Task: estimate the r2SCAN+rVV10 result for MgAl$_2$Se$_4$ (Pc, monoclinic).
Answer: bulk modulus B$_0$ 38 GPa